First-principles data

rhombohedral Y2ScGaO6 (#148) was studied in r2SCAN meta-GGA, where its theoretical density equals 5.413 g/cc, its mean nearest-neighbour distance equals 2.041 Å, its unit-cell edge length a equals 5.558 Å, its unit-cell parameter c equals 13.36 Å and its average distance from the Ga site to its 6 nearest neighbors equals 1.983 Å.

Within r2SCAN+D3(BJ), SnH3BCl5NSi (P21/m) is found to have a theoretical density of 2.293 g/cc, a mean nearest-neighbour distance of 1.745 Å, a unit-cell edge length a of 7.720 Å, a unit-cell parameter b of 7.000 Å, a unit-cell parameter c of 9.434 Å and a lattice angle β of the conventional cell of 91.66 degrees.

Within r2SCAN meta-GGA, rhombohedral InGa5B2P8 (#160) is found to have a theoretical density of 4.062 g/cc, a mean nearest-neighbour distance of 2.226 Å, a unit-cell edge length a of 3.741 Å, a unit-cell parameter c of 74.17 Å and a d_avg (P site to first-shell neighbours) of 2.300 Å.

Within DFT (PBEsol), cubic Pb (metallic lead) (#229) is found to have a theoretical density of 11.54 g/cc, a mean nearest-neighbour distance of 3.384 Å, a unit-cell edge length a of 3.907 Å and an average distance from the Pb site to its 8 nearest neighbors of 3.384 Å. Experiment gives Pb (fcc, Fm-3m) a density of 11.4 g/cm³ (298 K).